Within transition-state theory on r2SCAN+rVV10, the reaction AsH2C(CH3)3(g) → AsHC(CH3)3* + H* (dissociative adsorption) at the two atoms of the upper terrace's last dimer (bare Si and bare Si) on rebonded SB steps on clean Si(001)-(2×1) (4.73 nm² cell) (remark: this method missed its lab check on barriers; a bare dimer is flat rather than buckled in some state; other bonds change too; the steps were kept buckled, though a level form with spins is lower in some methods) is found to have a log10 k (s⁻¹) for barrier crossing from the adsorbed state, 400 °C of 6.7, a log10 k (s⁻¹) for barrier crossing from the adsorbed state, 600 °C of 8.1, a log10 k (s⁻¹) for barrier crossing from the adsorbed state, 800 °C of 8.9 and a log10 k (s⁻¹) for barrier crossing from the adsorbed state, 1000 °C of 9.5.
The reaction AsH* → As* + H* (decomposition of an adsorbed fragment; the group's H moves to a surface Ge atom that is two bonds from its site) bridging the two atoms of one dimer (Ge and Ge) on otherwise clean Si(001)-2×1, with its top layer of Ge (2.36 nm² cell) was studied in transition-state theory on r2SCAN+rVV10 (remark: this method missed its lab check on barriers), where its log₁₀(k/s⁻¹) for barrier crossing at 400 °C equals 4.8, its log₁₀(k/s⁻¹) for barrier crossing at 600 °C equals 6.7, its log₁₀(k/s⁻¹) for barrier crossing at 800 °C equals 7.8 and its log₁₀(k/s⁻¹) for barrier crossing at 1000 °C equals 8.6.
The reaction O-H* + SiHMe(OEt)2 → O-SiHMe(OEt)* + EtOH (first ligand exchange) on amorphous SiO2 with 4.1×10¹⁴ OH/cm² (1.45 nm² cell) was studied in transition-state theory on HSE06-D3(BJ)//r2SCAN+rVV10 (remark: r2SCAN+rVV10 missed its lab check on barriers; one patch of a glass that a learned potential made), where its log10 k (s⁻¹) for barrier crossing from the adsorbed state, 100 °C equals -3.9, its log10 k (s⁻¹) for barrier crossing from the adsorbed state, 200 °C equals -0.3, its log10 k (s⁻¹) for barrier crossing from the adsorbed state, 300 °C equals 1.9 and its log10 k (s⁻¹) for barrier crossing from the adsorbed state, 400 °C equals 3.5.